Calculations on triclinic MgBeCu<sub>2</sub>F<sub>8</sub> (P-1, No. 2) with hybrid DFT (HSE06) (remark: doubtful: two programs disagree under PBEsol) yield a calculated band gap of 4.7 eV.